## a-SiO<sub>2</sub> slab with 4.1 surface OH per nm², tricarbonyl(trimethylenemethane)ruthenium adsorbed on a full inhibitor layer of (dimethylamino)trimethylsilane (bound by SiMe3(NMe2) + H* → SiC3H9* + C2H7N; 2.8 per nm²), less one molecule per cell,, A = 1.45 nm² per cell
transition-state theory on ωB97M-V//r2SCAN+rVV10 results
remark: not checked against measurements; one patch of a glass that a learned potential made; the slab has a lower form; with estimated vibrations
Arrhenius E<sub>des</sub> for intact molecular desorption at 250 °C: 0.60 eV
log10 of the rate coefficient for molecular desorption in s⁻¹ at 150 °C: 10.4
log10 of the rate coefficient for molecular desorption in s⁻¹ at 250 °C: 11.8
log10 of the rate coefficient for molecular desorption in s⁻¹ at 350 °C: 12.7